DFT results

crystal & symmetry & case & theory & remark & result \\
\hline
the reaction Al(CH3CH(CH2)CH3)3* → Al(CH3CH(CH2)CH3)2* + CH3CH(CH2)CH3* on Al/Ir-terminated IrAl(110) & - & - & optB88-vdW//rev-vdW-DF2 & the same calculation in rev-vdW-DF2 missed its lab check; no saddle, as the path falls straight to the products; the top lies below the separated reactants or products & peak energy of the proposed reaction pathway with respect to the adsorbed reactant -0.07 eV; maximum energy along the proposed reaction path, relative to the gas-phase reactant -1.97 eV \\
monoclinic HfO$_{2}$ & - & In–vacancy complex (In$_{\mathrm{Hf}}$–V$_{\mathrm{O}}$), charge -2, spin 1/2, on the O site with 3 Hf at a mean 2.08 Å, about C1 symmetry, nucleus: Hf with 7 O at 2.04 to 2.26 Å, 5.8 Å from the atom with the most spin & DD-PBE0 on HSE06 geometries & - & ∫(ρ↑ − ρ↓) dV over the atom's Voronoi cell 0.007 electrons \\
Bi single atom on suspended monolayer h-BN containing a four-atom vacancy cluster (B + 3 nearest neighbours) & - & - & HSE06+rVV10 on r²SCAN+rVV10 geometries & the same calculation in r2SCAN+rVV10 missed its lab check & depth of the deepest binding site below the free-atom energy (positive if bound) 1.32 eV; relative energy of the permeation transition state (reference: isolated atom) 1.86 eV; energy at the global minimum site vs. adatom on the pristine sheet -1.14 eV; energy difference between the penetration transition state and an adatom on the pristine sheet, positive if the transition state is higher 2.04 eV \\
the gas-phase ion-pair formation e⁻ + C2H3Cl → CHCl⁺ + CH2⁻ + e⁻ & - & parent molecule: chloroethylene & CCSD(T)//ωB97X-D3(BJ) & not checked against measurements & thermodynamic threshold energy at 0 K 15.52 eV \\
a free-standing (100) film of 8 cation layers cut from polar orthorhombic (Pca21) ZrO2 & - & polar axis c, bare & r²SCAN+rVV10 & not checked against measurements; the k-mesh can miss a band edge & ionization energy averaged over both surfaces 7.58 eV; electron affinity E$_{vac}$ − E$_{C}$ (avg. of both sides) 3.57 eV; theoretical VBM–CBM gap (counting any surface states) 4.01 eV \\
O$_{4}$Pt$_{3}$ & Pm$\bar{3}$n & DFT-r2SCAN optimised crystal structure & r²SCAN + Boltzmann transport with a constant mean free path & not checked against measurements & orbital contribution to the transverse MR ratio (3-axis avg., B·λ = 100 T·nm) 1.3 %; orbital contribution to the transverse MR ratio (3-axis avg., B·λ = 1000 T·nm) 32 %; orbital contribution to the longitudinal magnetoresistance at Bλ = 100 T nm, averaged over x, y and z 0.45 %; orbital contribution to the longitudinal magnetoresistance at Bλ = 1000 T nm, averaged over x, y and z 4.8 % \\
Si substituting for one Al atom at a depth of 2.1 Å in Al/Ni-terminated NiAl(110) & - & - & RPBE on rescaled rev-vdW-DF2 geometries & the same calculation in rev-vdW-DF2 missed its lab check on pure metals & substitution energy of Si for Al relative to bulk Si and bulk Al 0.24 eV; energy of segregation from the corresponding site 4.2 Å deep to this site (negative if favorable) -0.15 eV \\
a-HfO$_{2}$ between two TiN(001) contacts (5.2 extra O/nm²) & - & O atom (bonded to 1 Ti at 1.80 Å and 2 Hf at 2.10 to 2.50 Å; 2.8 Å from the defect's centre; 1.9 Å into the amorphous HfO2 from the electrode's outer plane) at O on N's site (in the electrode's outer plane) in a stack & PBEsol ΔSCF on r²SCAN geometries & atoms' shifts narrowly missed their lab check; one small model of the interface; the stack has a lower, rebuilt form & defect-induced shift in the O 1s binding energy of the same atom 0.04 eV; ΔE$_{B}$^initial(O 1s) vs. the same atom without the defect 0.04 eV; final-state relaxation contribution to the O 1s BE shift vs. the same atom with no defect 0.00 eV \\
a-In–Ga–Zn–O with cation ratio In:Ga:Zn = 3:1:2 & - & In atom (bonded to 6 O; 3.87 Å from the defect) at interstitial H (charge -1; as H on metal; nearest metals Ga at 1.7 Å, In at 1.9 Å, Zn at 2.2 Å, Ga at 3.0 Å and In at 3.4 Å) & LAK on r²SCAN geometries & such values missed their lab check, which had only other elements; a learned potential made the glass; the structure isn't a minimum in HSE06; usually not the lowest form at this charge & nuclear quadrupole interaction constant C_Q(¹¹⁵In) 176 MHz \\
4H-CSi & - & As–vacancy complex (As$_{\mathrm{Si}}$–V$_{\mathrm{Si}}$), at the energy minimum of the migration path & r²SCAN & a rival form or path lies close; not checked against measurements & minimum eigenvalue of the elastic dipole tensor P(q = +1), electron chemical potential at the VBM (positive for a defect that expands the host) -27.3 eV; second-largest principal value of the elastic dipole tensor P$_{ij}$ at q = +1 with the Fermi level at the valence band edge (positive sign for expansion) -1.2 eV; P$_{1}$ in the +1 charge state for E$_{F}$ = E$_{v}$ (elastic dipole principal values ordered P$_{1}$ ≥ P$_{2}$ ≥ P$_{3}$, positive for dilatation of the crystal) 2.9 eV \\
LaNiSn & Pnma & r2SCAN structure, axes b < c < a & LAK + Boltzmann transport with a constant mean free path & the same calculation in r2SCAN missed its lab check & weak-field ordinary Hall coefficient at 295 K with the magnetic field along the a axis 5.36 ×10⁻¹⁰ m³/C; ordinary low-field Hall coefficient R$_{H}$ for B ∥ b at 295 K (negative for electrons) 4.00 ×10⁻¹⁰ m³/C; low-field ordinary Hall coeff. (295 K, B ∥ c, n-type negative) 0.090 ×10⁻¹⁰ m³/C; orientation-averaged normal Hall coefficient at 295 K (low field, negative for n-type conduction) 3.15 ×10⁻¹⁰ m³/C \\
amorphous SiOCN with 11% H (modelled as Si40O40N18C10H14) & - & one Ar atom & transition-state theory on rev-vdW-DF2 on r²SCAN+rVV10 geometries & not checked against measurements; the glass is a bond-switching model; may hold only below about 10^5 Pa; uncertain by an order of magnitude or more; a real film may be far more permeable & dilute-gas permeability at 25 °C (log10 of the value in mol/(m s Pa), median of 5 cells) -34.4 \\
tetragonal rutile O$_{2}$Sn & - & N interstitial defect & DD-RSH-CAM & a lower state may be missing; a charge may not be stable; the host's gap may be too wide; this method missed its lab check & ε(2+/1+) − E$_{v}$ 2.67 eV; E$_{c}$ − ε(2+/1+) 1.47 eV; ε(1+/0) − E$_{v}$ 2.74 eV; E$_{c}$ − ε(1+/0) 1.40 eV \\
Pt & Fm$\bar{3}$m & kink in a densely packed, square-faceted step of type A on the (111) facet, average over 7-fold coordinated Pt atoms (neighbors within 3.32 Å) on unreconstructed vicinal (15 13 23) with 9.1 Å wide terraces and 12.5 Å between kinks & GGA-PBEsol & - & outward displacement from the bulk position normal to the vicinal surface -0.20 Å; mean signed deviation of bond lengths from their bulk values -2.6 %; centroid of the occupied d-projected DOS with respect to E$_{F}$ -2.63 eV \\
the gas-phase dissociative electron attachment e⁻ + BiF2 → BiF⁻ + F & - & - & B2GP-PLYP-D3(BJ)//ωB97X-D3(BJ) & not checked against measurements & thermodynamic threshold energy at 0 K 2.42 eV \\
Cu surface vacancy at the fcc Cu (110) surface & - & surface reconstruction not considered & r²SCAN & not checked against measurements & effective attempt frequency ν* (Vineyard) for migration across [$\bar{1}$10] 24 THz; imaginary frequency at the top of the migration barrier across [$\bar{1}$10], given as a positive number 1.5 THz \\
gas-phase protolysis Ni(acac)2 + CH3OH → Ni(CH3O)(acac) + Hacac & - & Hacac: acetylacetone (enol), acac: acetylacetonate & ωB97M-V//ωB97X-D3(BJ) & this method missed its lab check on transition metals' reaction enthalpies; a ground state's spin is unsure & ΔH$_{rxn}$ at 298 K 105.5 kJ/mol; Gibbs free energy of reaction at 100 °C and 1 bar 95.0 kJ/mol; Gibbs free energy of reaction at 200 °C and 1 bar 92.2 kJ/mol; Gibbs free energy of reaction at 300 °C and 1 bar 89.3 kJ/mol; Gibbs free energy of reaction at 400 °C and 1 bar 86.5 kJ/mol \\
amorphous SiO2 with 4.1 OH per nm² & - & methoxo(methyl)bis(methylcyclopentadienyl)hafnium adsorbed on a full inhibitor layer of bis(dimethylamino)dimethylsilane (bound by SiMe2(NMe2)2 + H* → SiC4H12N* + C2H7N; 2.1 per nm²), less one molecule per cell,, 1.45 nm² cell & transition-state theory on optB88-vdW//r²SCAN+rVV10 & not checked against measurements; one patch of a glass that a learned potential made; the reference layer relaxed to a lower form; the slab has a lower form; with estimated vibrations & activation energy of non-dissociative desorption at 250 °C (Arrhenius) 1.13 eV; log10 of the first-order rate constant for molecular desorption in s⁻¹ at 150 °C 5.2; log10 of the first-order rate constant for molecular desorption in s⁻¹ at 250 °C 7.8; log10 of the first-order rate constant for molecular desorption in s⁻¹ at 350 °C 9.6 \\
Ti-doped m-HfO$_{2}$ (P21/c), 12.5 cat% Ti & - & epitaxially strained to the (001) plane of the polar phase at -2% biaxial strain, in its own lowest-energy orientation, single Hf$_{28}$Ti$_{4}$O$_{64}$ SQS & r²SCAN+rVV10 & - & Born effective charge Z* of Ti (average) 5.15 e; Born effective charge Z* of Hf (average) 5.20 e; Born effective charge Z* of O (average) -2.60 e \\
aqueous reaction HF + H4F2O3Si3 (SMILES F[Si]1(F)O[SiH2]O[SiH2]O1) → SiF3(OSiH2OSiH2OH) & - & solutes in molecular (undissociated) form, 1 M in pure water, implicit solvation only & DLPNO-CCSD(T)/CBS//B3LYP-D4 plus ωB97M-V/SMD solvation & checked against only a few measurements; the continuum hydrates HF too weakly & ΔG$_{rxn}$ at 25 °C -9.5 kJ/mol \\
amorphous InGaZnO$_{4}$ & - & Ga atom (bonded to 4 O; 3.71 Å from the defect) at interstitial H (charge +1; as a hydroxyl; nearest metals In at 2.5 Å, In at 2.7 Å, In at 2.7 Å, Ga at 2.7 Å and Ga at 2.8 Å) & LAK on r²SCAN geometries & such values missed their lab check; a learned potential made the glass & ⁷¹Ga quadrupolar coupling constant C_Q 17.0 MHz \\
S substituting for Al at the coincidence interface of NiAl(110) with bcc Ta(110) & - & substituting on the most compressed Al site, one solute atom per 0.70 nm², matched at 2:3 surface cells, rotated by 0°, Ta strained by 0.1% and 0.1% & r²SCAN & not checked against measurements; an idealized interface, with no sites tried inside the Ta & solute segregation energy, referenced to a substitutional site in bulk NiAl (negative values favour segregation) -0.10 eV \\
bare (100) face of TiN vs. amorphous SiO$_{2}$ with 4.1 OH per nm² & - & initial uptake of MoCl5 with no inhibitor, 10 Pa precursor partial pressure & transition-state theory on rev-vdW-DF2//r²SCAN+rVV10 (no better than guessing on published processes) & this method missed its lab check on sticking probabilities; first steps on ideal surfaces, not a film's selectivity; one patch of a glass that a learned potential made; the slab has a lower form; this approach missed its lab check on selectivity; uptake on SiO2 may be too low; uptake on TiN(100) may be too high & log10(rate on TiN(100) / rate on SiO$_{2}$) at 250 °C 2.0; log10(rate on TiN(100) / rate on SiO$_{2}$) at 400 °C 2.5; log10(rate on TiN(100) / rate on SiO$_{2}$) at 550 °C 2.8 \\
α-Al$_{2}$O$_{3}$ & R$\bar{3}$c & substitutional Li on the Al site, defects of charge -2, no scattering by free electrons or holes, mean over crystal directions & r²SCAN + T-matrix and Boltzmann transport & this method missed its lab check on dopants that give free carriers; the defect's scattering is probably a little low & lattice thermal conductivity κ$_{L}$ (300 K, 1e17 defects/cm³) 39.5 W/mK; lattice thermal conductivity at 300 K for a defect concentration of 1 × 10¹⁸ cm⁻³ 39.5 W/mK; lattice heat conductivity for 1 × 10¹⁹ defects per cubic centimeter at 300 K 39.0 W/mK; lattice thermal conductivity κ$_{L}$ (300 K, 1e20 defects/cm³) 35.3 W/mK; phononic thermal conductivity at 300 K with 1 × 10²¹ defects per cubic centimetre 23.8 W/mK \\